Computed values

PBEsol on rescaled r2SCAN geometries predicts that the C-S pair (interstitial C and S on Ru's site) in Ru (ruthenium) [P6_3/mmc] (periodic simulation cell of 96 sites) (remark: not checked against measurements; the interaction reaches far, so further shells and periodic images may matter; only an order of magnitude, with no vibrational entropy) has a base-10 logarithm of the mass-action constant for pair formation at 100 °C (dilute solution, concentrations per host atom) of 9.0 and a base-10 logarithm of the mass-action constant for pair formation at 400 °C (dilute solution, concentrations per host atom) of 5.2.
B3LYP-D4/C-PCM gives the second transition state in the aqueous oxidation of the Si-Ge bond of Si(GeH3)(OH)F-GeH3 (a cluster model of SiGe) by peracetic acid (3 further explicit waters, etchant at 1 mol/L, multistep oxidation; at this point: Ge-O forms, Si-Ge breaks and O-O breaks) a Si–Ge distance to the leaving group of 2.486 Å and a magnitude of the imaginary frequency ν‡ of 463 1/cm.
r2SCAN gives ZnSe:Br (F-43m, N_Br = 6.9×10²⁰ cm⁻³, 3.12% of Se sites) (periodically doped with neutral impurities, r2SCAN cell parameters from before doping) (remark: not checked against measurements) a spin–orbit coupling (SOC) contribution to the Fermi level position above the conduction band bottom for rigid-band filling of the pure host to the same electron density of 0.002 eV.
PBEsol predicts that randomly placed V atoms on Ni sites in NiSi (nickel monosilicide) [Pnma] (6% of Ni sites or 3.1 defects per 100 total sites, initial magnetic moments parallel) has a minimum V–V nearest-neighbor distance of 2.48 Å, a shortest V–Ni distance of 2.61 Å, a shortest V–Si distance of 2.32 Å, a minimum Ni–Ni nearest-neighbor distance of 2.55 Å, a shortest Ni–Si distance of 2.22 Å and a minimum Si–Si nearest-neighbor distance of 2.41 Å.
PBEsol on HSE06 geometries gives Mn on Zr's site in monoclinic ZrO2 [P21/c] (charge -1, spin 2, about C1 symmetry, nucleus: Mn with 6 O at 1.89 to 2.28 Å, part of the defect and with the most spin) (remark: transition-metal guests' couplings missed their lab check; the orbital term is left out, and may be large) a ⁵⁵Mn isotropic hyperfine coupling constant of -107 MHz and a ⁵⁵Mn anisotropic hyperfine coupling b (A∥ = a + 2b) of 28.2 MHz.
r2SCAN gives a Ga atom (neighbours O at 1.79, 1.79, 1.87 and 1.94 Å; nearest metal Ga at 2.69 Å; 2.29 Å from the defect) at interstitial H (charge +1; as a hydroxyl; nearest metals Ga at 2.3 Å, Ga at 2.5 Å, In at 2.5 Å, Ga at 2.6 Å and Ga at 3.0 Å) in amorphous In-Ga oxide (In:Ga = 1:5) (remark: not checked against measurements; a learned potential made the glass; without the cell's charged background, about 0.2 eV higher per unit of positive charge; with the core hole its sign may differ) an initial-state Ga 1s core-level shift (CLS) from the mean Ga binding energy in the defect-free film of -0.03 eV and an initial-state ΔBE(Ga 1s) vs. the same atom without the defect of 0.66 eV.
harmonic transition-state theory on r2SCAN+rVV10//rev-vdW-DF2 gives Mo(CO)5* → Mo(CO)4* + CO* on the Mo/N-terminated β-Mo2N(001) surface (remark: the same calculation in rev-vdW-DF2 missed its lab check on barriers; a bond is so stretched that an adsorbate may be little more than its pieces; a ligand is bound by another atom than usual; only an estimate, as no saddle converged) a lg(k_rev/s⁻¹) at 300 °C, site-normalised, unit coverages of 11.4.
rev-vdW-DF2 predicts that the band of the antisymmetric C-H stretch of CH3 bonded to Si (6 modes per cell) at the reacting site after the step O-H* + SiMe3(NMe2) → O-SiMe3* + HNMe2 on Si0.5Ge0.5(100), with OH on each dimer's Si and H on its Ge, on alternate sides of the row (1.2 nm² cell) (remark: not checked against measurements; one random arrangement of the alloy; the product may have lower forms) has an integrated IR absorption intensity per cell, polarised along the surface normal of 11 km/mol.
r2SCAN gives a free-standing 1.47 nm thick (100) film of Cu3Al [Pmmn] (with the a axis shorter than b, 7 atomic layers, 300 K, current along [001], by projection on atomic spheres) a proportion of the total ballistic conductance G_bal on the Al and Cu atoms of plane 1 from the top of 15.4 %, a proportion of the total ballistic conductance G_bal on the Al and Cu atoms of plane 2 from the top of 14.1 %, a proportion of the total ballistic conductance G_bal on the Al and Cu atoms of plane 3 from the top of 13.6 % and a proportion of the total ballistic conductance G_bal on the Al and Cu atoms of plane 4 from the top of 13.8 %.
HSE06 on r2SCAN geometries predicts that an O atom (bonded to 1 In, 1 Ga and 2 Zn; 3.21 Å from the defect) at an O vacancy holding one H (charge -1; as H on metal; the missing O was bonded to 1 In, 1 Ga and 2 Zn; nearest metals Ga at 2.0 Å, Zn at 2.1 Å, Zn at 2.1 Å, In at 2.5 Å and Ga at 3.3 Å) in amorphous In-Ga-Zn oxide (In:Ga:Zn = 3:1:2) (remark: such values missed their lab check; a learned potential made the glass; it may ionize in a larger cell; metals trap two of the electrons, and in HSE06 such forms are almost never as stable as charge +1) has an electric quadrupole coupling constant C_Q of the O-17 nucleus of -2.53 MHz.
r2SCAN predicts that fluorine incorporated in place of oxygen in an amorphous InGaZnO4 network quenched at 3 kelvin per picosecond (O site, first coordination shell in the undefected structure: 3 Ga at 1.89, 1.89, 1.92 Å) (remark: a learned potential made the glass; not checked against measurements; one site in one model; includes a lasting rearrangement of the glass) has a Fermi level, counted upwards from the conduction band minimum, at which the ion takes two electrons and parts into a neutral O vacancy and a distant ion (charge +1) of 1.07 eV.
LAK on r2SCAN geometries predicts that an O atom (bonded to 2 In and 1 Ga; 2.85 Å from the defect) at an O vacancy holding one H (charge +1; as H on metal; the missing O was bonded to 3 In; nearest metals In at 2.1 Å, In at 2.2 Å, In at 2.9 Å, In at 3.7 Å and In at 3.7 Å) in amorphous phase of In-Ga-Zn-O with 4:1:1 cation stoichiometry (remark: such values missed their lab check; a learned potential made the glass) has an electric quadrupole coupling constant C_Q of the O-17 nucleus of 4.94 MHz.
HSE06 gives a Ga monovacancy adjacent to antisite As on the Ga sublattice in zincblende gallium arsenide (overall spin moment 1 μB when the defect charge is 0, 0 μB when it is -1) (remark: such energies were too low in their lab check) a classical (Franck-Condon) emission energy for radiative electron capture at charge 0 of 0.81 eV and a vertical photoionisation energy for hole release from charge state 0 of 0.53 eV.
ωB97M-V/SMD//B3LYP-D4 predicts that Si-N bond breaking by H2O (NH3-assisted, aqueous, Si3N4 cluster model SiH(OH)2-NHSiH3) (3 additional explicit water molecules, 1 M etchant, associative mechanism) (remark: this method missed its lab check) has an electronic energy of the product complex relative to the isolated reactants of -73.8 kJ/mol.
r2SCAN gives an O vacancy near the interface of SiO2 on the polar faces of 4H-SiC (model 3) (5.2 Å into the amorphous SiO2 from interface 2, the C face, (000-1), of 4H-SiC against SiO2, at a site bonded to 2 Si) (remark: one site in one model; a metastable level in HSE06; not converged with the cell's size; the same calculation in HSE06 missed its lab check) a thermodynamic charge-state transition energy (+2/+1) measured from the valence band top of 4H-SiC of 0.61 eV.
r2SCAN with a full core hole predicts that an O atom (of a hydroxyl; neighbours Zn at 1.97 Å (which has 4 O), Zn at 2.08 Å (5 O), Zn at 2.21 Å (5 O); H at 0.976 Å; 0.98 Å from the defect) at interstitial H (charge +1; as a hydroxyl; nearest metals Zn at 2.4 Å, Zn at 2.5 Å, Zn at 2.5 Å, Zn at 2.7 Å and In at 3.2 Å) in amorphous In-Ga-Zn oxide (In:Ga:Zn = 1:1:4) (1 eV broadening, energy scale calibrated to ZnO's measured peak) (remark: not checked against measurements; a learned potential made the glass) has an O K-edge absorption cross section at the 1st of 2 peaks of 1.56 Mb and an O K-edge XAS intensity at the top of peak 2 of 2 (as a cross section) of 0.91 Mb.